Simulation summary

## CoCd2 (Fddd)
r²SCAN results
remark: doubtful: it includes the strain energy of another functional's geometry
ΔH$_f$: 0.20 eV/atom